We ran r2SCAN on Ca2LaTaO6 (C2/m) and found that its average distance from the Ca site to its 5 nearest neighbors is 2.384 angstrom.

When Ca2HfSnO6 (C2/m) is calculated with r2SCAN, the average distance from the Ca site to its 5 nearest neighbors is 2.409 angstrom.